DFT results

Crystal  Symmetry  Theory  Average linear thermal expansion coefficient at 300 K [ppm/K]  Mean αL (300–1000 K) [ppm/K]  Coefficient of thermal expansion at 300 K in the full quasiharmonic approximation [ppm/K]  Gruneisen constant at 300 K  (∂P/∂T)_V at 300 K [MPa/K]  ZPE-induced relative change in equilibrium volume [% of volume]
ordered In0.5Al0.5Sb  I-42d, No. 122  r2SCAN+rVV10  5.0  5.4  5.1  0.62  0.76  0.32